{"compound": "BiRhMg4", "space_group": "C2/c", "method": "r2SCAN meta-GGA", "interband part of Im ε(ω) at a photon energy of 3 eV": 15, "interband part of Im ε(ω) at a photon energy of 5 eV": 4.5}
{"compound": "Cu8Mg3Sc", "space_group": "R3m", "method": "r2SCAN meta-GGA", "width of the hyperbolic region [eV]": 0.00, "mean imaginary dielectric constant ε₂ due to interband transitions at wavelengths of 800 to 2500 nm": 42}
{"compound": "Ti3AuC", "space_group": "Cmcm", "method": "r2SCAN meta-GGA", "width of the hyperbolic region [eV]": 0.00, "mean imaginary dielectric constant ε₂ due to interband transitions at wavelengths of 800 to 2500 nm": 37}
{"compound": "Zr5C3N2", "space_group": "R-3m", "method": "r2SCAN meta-GGA", "Zr-4d N(EF) per eV per Zr atom": 0.29, "C-2p N(EF) per eV per C atom": 0.10, "N-2p N(EF) per eV per N atom": 0.11}
{"compound": "Pd2ZnAl", "space_group": "Fm-3m", "method": "r2SCAN meta-GGA", "remark": "metallic, and in good metals electrons carry most of the heat", "Pugh's ductility index (B/G)": 3.92, "longitudinal acoustic velocity [km s⁻¹]": 4.98, "shear-wave speed cs [km s⁻¹]": 2.17, "average sound speed v_avg [km s⁻¹]": 2.45, "Debye temperature θD [K]": 303, "theoretical minimum κL [W m⁻¹ K⁻¹]": 0.89}
{"compound": "C6H7Cl2N", "space_group": "P-1", "method": "r²SCAN+rVV10", "24 component of the elastic stiffness tensor in Voigt notation [GPa]": 5.0, "25 component of the elastic stiffness tensor in Voigt notation [GPa]": -2.0, "26 component of the elastic stiffness tensor in Voigt notation [GPa]": 3.1, "34 component of the elastic stiffness tensor in Voigt notation [GPa]": 11.9, "35 component of the elastic stiffness tensor in Voigt notation [GPa]": -5.5, "36 component of the elastic stiffness tensor in Voigt notation [GPa]": 1.0}
{"compound": "yttrium sesquichloride", "space_group": "C2/m", "method": "r²SCAN+rVV10", "density of states effective mass for electrons [mₑ]": 2.9, "effective density of states at the conduction band edge at room temperature [per cm³]": 1.2e+20, "energy difference between the first and second conduction bands [eV]": 0.10, "hole mass [mₑ]": 3.7, "hole density-of-states effective mass [mₑ]": 7.2, "effective density of states for holes at room temperature [per cm³]": 4.8e+20}
{"compound": "ordered Rb0.5K0.25Na0.25H", "space_group": "Cmcm", "method": "r2SCAN meta-GGA", "mean Bader atomic volume of rubidium [Å^3]": 30.9, "mean Bader atomic volume of potassium [Å^3]": 27.3, "mean Bader atomic volume of sodium [Å^3]": 11.5, "mean Bader atomic volume of hydrogen [Å^3]": 23.3}